monoclinic Ti₈C₃N₂ in No. 12, Nb substituting for Ti (Nb_Ti) (next to 3 C and 1 N), 1 out of 16 | DFT-PBEsol | density of states N(E) averaged over approximately EF ± 0.4 eV 0.475 states/eV per atom